4H-GeC (P63mc) (+2% biaxial strain in the (0001) plane, other dimensions held) was studied in LDA (remark: without LO-TO splitting), where its maximum zone-center phonon frequency (no LO-TO splitting) equals 774 1/cm.